First-principles data

compound, case, functional, remark, result
"Al/Zr-terminated L12 Zr3Al(100) with a flat, clean surface", primitive surface cell, PBEsol + Boltzmann transport, the same calculation in r2SCAN missed its lab check on pure metals, "diffuseness 1 - p of electron scattering (share of drift momentum lost, 0 if specular) 0.183; added resistivity times thickness per surface of a thick film 5.22 μΩ cm nm; diffuseness 1 - p of electron scattering (share of drift momentum lost, 0 if specular) (before relaxation) 0.214; added resistivity times thickness per surface of a thick film (if it were fully diffuse) 28.57 μΩ cm nm"
pristine Al-terminated (0001) surface of P-3m1 Pt2Al3, "cut with its top layer 0.97 Å above the next (Pt) layer, primitive surface cell", PBEsol+SOC + Boltzmann transport, the same calculation in r2SCAN missed its lab check on pure metals, "diffuseness 1 - p of electron scattering (share of drift momentum lost, 0 if specular) 0.046; added resistivity times thickness per surface of a thick film 0.95 μΩ cm nm; diffuseness 1 - p of electron scattering (share of drift momentum lost, 0 if specular) (before relaxation) 0.046; added resistivity times thickness per surface of a thick film (if it were fully diffuse) 20.87 μΩ cm nm"
bcc Mo(100) with an ordered adlayer of one H atom per primitive surface cell, primitive surface cell, PBEsol + Boltzmann transport, the same calculation in r2SCAN missed its lab check; the bare face reconstructs in a wider cell; the layer's order was imposed; the layer has no moiré or disorder to scatter from, "diffuseness 1 - p of electron scattering (share of drift momentum lost, 0 if specular) 0.778; added resistivity times thickness per surface of a thick film 9.53 μΩ cm nm"
"clean, flat (100) facet of CsCl-structured IrAl with Ir termination", primitive surface cell, LAK + Boltzmann transport, the same calculation in r2SCAN missed its lab check on pure metals, "diffuseness 1 - p of electron scattering (share of drift momentum lost, 0 if specular) 0.004; added resistivity times thickness per surface of a thick film 0.24 μΩ cm nm; diffuseness 1 - p of electron scattering (share of drift momentum lost, 0 if specular) (before relaxation) 0.002; added resistivity times thickness per surface of a thick film (if it were fully diffuse) 53.61 μΩ cm nm"
CsCl-type NiAl(110) roughened by a compact island of about half a monolayer of its own atoms, 93 Å² surface cell, LAK + Boltzmann transport, the same calculation in r2SCAN missed its lab check on pure metals, "diffuseness 1 - p of electron scattering (share of drift momentum lost, 0 if specular) 0.786; added resistivity times thickness per surface of a thick film (averaged over current directions) 10.93 μΩ cm nm; added resistivity times thickness per surface of a thick film (current along [001]) 8.40 μΩ cm nm; added resistivity times thickness per surface of a thick film (current along [1-10]) 13.47 μΩ cm nm"
"bcc W(100) with 8.1 C atoms per nm², deposited at random and annealed", "mean of 2 samples, 161 Å² surface cell", LAK + Boltzmann transport, the same calculation in r2SCAN missed its lab check; the bare face reconstructs in this cell, "diffuseness 1 - p of electron scattering (share of drift momentum lost, 0 if specular) 0.834; added resistivity times thickness per surface of a thick film 19.12 μΩ cm nm"
hcp Ru(0001) roughened by 0.25 monolayer of its own atoms on random lattice sites, "mean of 2 samples, 101 Å² surface cell", PBEsol + Boltzmann transport, the same calculation in r2SCAN missed its lab check, "diffuseness 1 - p of electron scattering (share of drift momentum lost, 0 if specular) 0.709; added resistivity times thickness per surface of a thick film 5.10 μΩ cm nm"
fcc Rh(111) surface with one C adatom per surface cell, 100 Å² surface cell, PBEsol + Boltzmann transport, the same calculation in r2SCAN missed its lab check, "diffuseness 1 - p of electron scattering (share of drift momentum lost, 0 if specular) 0.770; added resistivity times thickness per surface of a thick film 4.02 μΩ cm nm; diffuse-scattering cross-section per defect 14.7 Å²; rise in resistivity times thickness over the clean surface's, scaled to one defect per nm² 0.77 μΩ cm nm"
ScAl(110) (CsCl structure) roughened with 0.5 ML of native adatoms randomly placed on lattice sites, "mean of 2 samples, 128 Å² surface cell", LAK + Boltzmann transport, the same calculation in r2SCAN missed its lab check on pure metals; the bare face reconstructs in this cell, "diffuseness 1 - p of electron scattering (share of drift momentum lost, 0 if specular) 0.539; added resistivity times thickness per surface of a thick film (averaged over current directions) 20.73 μΩ cm nm; added resistivity times thickness per surface of a thick film (current along [001]) 22.73 μΩ cm nm; added resistivity times thickness per surface of a thick film (current along [1-10]) 18.78 μΩ cm nm"
"Al-terminated θ-CuAl2(001) with a flat, clean surface", 144 Å² surface cell, r²SCAN + Boltzmann transport, this method missed its lab check on pure metals, "diffuseness 1 - p of electron scattering (share of drift momentum lost, 0 if specular) 0.179; added resistivity times thickness per surface of a thick film 3.56 μΩ cm nm; diffuseness 1 - p of electron scattering (share of drift momentum lost, 0 if specular) (before relaxation) 0.180; added resistivity times thickness per surface of a thick film (if it were fully diffuse) 19.90 μΩ cm nm"
Al-terminated θ-CuAl2(100) under a thin melt-quenched Al2O3 layer, "layer of 52 atoms per nm², mean of 2 samples, cut with its top layer 1.09 Å above the next (Al) layer, 115 Å² surface cell", LAK + Boltzmann transport, the same calculation in r2SCAN missed its lab check on pure metals; a learned potential made the layer; the bare face reconstructs in this cell, "diffuseness 1 - p of electron scattering (share of drift momentum lost, 0 if specular) 0.727; added resistivity times thickness per surface of a thick film (averaged over current directions) 10.81 μΩ cm nm; added resistivity times thickness per surface of a thick film (current along [001]) 9.42 μΩ cm nm; added resistivity times thickness per surface of a thick film (current along [010]) 12.20 μΩ cm nm"
"clean, flat Si-terminated C49-TiSi2(010) surface", "cut with its top layer 1.99 Å above the next (Ti) layer, primitive surface cell", r²SCAN + Boltzmann transport, this method missed its lab check on pure metals, "diffuseness 1 - p of electron scattering (share of drift momentum lost, 0 if specular) 0.075; added resistivity times thickness per surface of a thick film (averaged over current directions) 1.75 μΩ cm nm; added resistivity times thickness per surface of a thick film (current along [100]) 2.92 μΩ cm nm; added resistivity times thickness per surface of a thick film (current along [001]) 0.61 μΩ cm nm; diffuseness 1 - p of electron scattering (share of drift momentum lost, 0 if specular) (before relaxation) 0.055; added resistivity times thickness per surface of a thick film (if it were fully diffuse) 23.39 μΩ cm nm"
fcc Cu(100) surface with one F adatom per surface cell, 102 Å² surface cell, r²SCAN + Boltzmann transport, this method missed its lab check, "diffuseness 1 - p of electron scattering (share of drift momentum lost, 0 if specular) 0.163; added resistivity times thickness per surface of a thick film 1.86 μΩ cm nm; diffuse-scattering cross-section per defect 16.0 Å²; rise in resistivity times thickness over the clean surface's, scaled to one defect per nm² 1.82 μΩ cm nm"
fcc Cu(111) surface covered by a thin AlN layer quenched from the melt, "layer of 43 atoms per nm², mean of 2 samples, 89 Å² surface cell", LAK + Boltzmann transport, the same calculation in r2SCAN missed its lab check; a learned potential made the layer; a lower electronic state was found but not used, "diffuseness 1 - p of electron scattering (share of drift momentum lost, 0 if specular) 0.612; added resistivity times thickness per surface of a thick film 7.19 μΩ cm nm"
hcp Ru(0001) roughened by 0.5 monolayer of its own atoms on random lattice sites and then under a thin melt-quenched RuO2 layer, "layer of 41 atoms per nm², mean of 2 samples, 101 Å² surface cell", LAK + Boltzmann transport, the same calculation in r2SCAN missed its lab check; a learned potential made the layer, "diffuseness 1 - p of electron scattering (share of drift momentum lost, 0 if specular) 0.786; added resistivity times thickness per surface of a thick film 5.63 μΩ cm nm"
C54 TiSi2(001) under a thin melt-quenched SiO2 layer, "layer of 38 atoms per nm², mean of 2 samples, 157 Å² surface cell, with a the shortest axis and c the longest", r²SCAN + Boltzmann transport, this method missed its lab check on pure metals; a learned potential made the layer; the bare face reconstructs in this cell, "diffuseness 1 - p of electron scattering (share of drift momentum lost, 0 if specular) 0.730; added resistivity times thickness per surface of a thick film (averaged over current directions) 11.99 μΩ cm nm; added resistivity times thickness per surface of a thick film (current along [100]) 13.37 μΩ cm nm; added resistivity times thickness per surface of a thick film (current along [010]) 10.61 μΩ cm nm"
hcp Ru(10-10) substrate with a thin melt-and-quench SiO2 coating, "layer of 39 atoms per nm², mean of 2 samples, cut with its top layer 0.78 Å above the next, 92 Å² surface cell", LAK + Boltzmann transport, the same calculation in r2SCAN missed its lab check; a learned potential made the layer, "diffuseness 1 - p of electron scattering (share of drift momentum lost, 0 if specular) 0.815; added resistivity times thickness per surface of a thick film (averaged over current directions) 5.51 μΩ cm nm; added resistivity times thickness per surface of a thick film (current along [1-210]) 7.21 μΩ cm nm; added resistivity times thickness per surface of a thick film (current along [0001]) 3.81 μΩ cm nm"
fcc Al(111) with one adsorbed Al atom per cell, 111 Å² surface cell, PBEsol + Boltzmann transport, the same calculation in r2SCAN missed its lab check, "diffuseness 1 - p of electron scattering (share of drift momentum lost, 0 if specular) 0.555; added resistivity times thickness per surface of a thick film 4.95 μΩ cm nm; diffuse-scattering cross-section per defect 7.2 Å²; rise in resistivity times thickness over the clean surface's, scaled to one defect per nm² 0.64 μΩ cm nm"
Al-terminated L12 Al3Sc(100) under a thin melt-quenched Al2O3 layer, "layer of 49 atoms per nm², mean of 2 samples, 134 Å² surface cell", r²SCAN + Boltzmann transport, this method missed its lab check on pure metals; a learned potential made the layer, "diffuseness 1 - p of electron scattering (share of drift momentum lost, 0 if specular) 0.794; added resistivity times thickness per surface of a thick film 21.28 μΩ cm nm"
bcc Mo(100) under a thin melt-quenched Ru layer, "layer of 30 atoms per nm², mean of 2 samples, 159 Å² surface cell", PBEsol + Boltzmann transport, "the same calculation in r2SCAN missed its lab check; a learned potential made the layer; the bare face reconstructs in this cell; so thin a layer can crystallize, which makes the result depend on the cell", "diffuseness 1 - p of electron scattering (share of drift momentum lost, 0 if specular) 0.862; added resistivity times thickness per surface of a thick film 10.56 μΩ cm nm"
fluorite PtAl2(110) with one adsorbed C atom per cell, 148 Å² surface cell, PBEsol+SOC + Boltzmann transport, the same calculation in r2SCAN missed its lab check on pure metals, "diffuseness 1 - p of electron scattering (share of drift momentum lost, 0 if specular) 0.645; added resistivity times thickness per surface of a thick film (averaged over current directions) 9.96 μΩ cm nm; added resistivity times thickness per surface of a thick film (current along [1-10]) 10.13 μΩ cm nm; added resistivity times thickness per surface of a thick film (current along [001]) 9.78 μΩ cm nm; diffuse-scattering cross-section per defect 44.7 Å²; rise in resistivity times thickness over the clean surface's, scaled to one defect per nm² 6.90 μΩ cm nm"
pristine Si-terminated (101) surface of C11b MoSi2, "cut with its top layer 0.98 Å above the next (Si) layer, primitive surface cell", LAK + Boltzmann transport, the same calculation in r2SCAN missed its lab check on pure metals, "diffuseness 1 - p of electron scattering (share of drift momentum lost, 0 if specular) 0.562; added resistivity times thickness per surface of a thick film (averaged over current directions) 71.41 μΩ cm nm; added resistivity times thickness per surface of a thick film (current along [010]) 3.62 μΩ cm nm; added resistivity times thickness per surface of a thick film (current along [10-1]) 136.27 μΩ cm nm; diffuseness 1 - p of electron scattering (share of drift momentum lost, 0 if specular) (before relaxation) 0.561; added resistivity times thickness per surface of a thick film (if it were fully diffuse) 127.16 μΩ cm nm"
"clean, flat (11-20) facet of Fe2P-structured Pd2Si with Pd termination", "cut with its top layer 0.44 Å above the next (Pd) layer, primitive surface cell", PBEsol + Boltzmann transport, the same calculation in r2SCAN missed its lab check on pure metals, "diffuseness 1 - p of electron scattering (share of drift momentum lost, 0 if specular) 0.172; added resistivity times thickness per surface of a thick film (averaged over current directions) 5.74 μΩ cm nm; added resistivity times thickness per surface of a thick film (current along [0001]) 4.04 μΩ cm nm; added resistivity times thickness per surface of a thick film (current along [1-100]) 7.44 μΩ cm nm; diffuseness 1 - p of electron scattering (share of drift momentum lost, 0 if specular) (before relaxation) 0.222; added resistivity times thickness per surface of a thick film (if it were fully diffuse) 33.28 μΩ cm nm"
"flat, uncovered fcc-Ir(322) surface without adsorbates", primitive surface cell, PBEsol + Boltzmann transport, the same calculation in r2SCAN missed its lab check, "diffuseness 1 - p of electron scattering (share of drift momentum lost, 0 if specular) 0.749; added resistivity times thickness per surface of a thick film (averaged over current directions) 4.69 μΩ cm nm; added resistivity times thickness per surface of a thick film (current along [01-1]) 3.76 μΩ cm nm; added resistivity times thickness per surface of a thick film (current along [4-3-3]) 5.62 μΩ cm nm; diffuseness 1 - p of electron scattering (share of drift momentum lost, 0 if specular) (before relaxation) 0.739; added resistivity times thickness per surface of a thick film (if it were fully diffuse) 6.26 μΩ cm nm"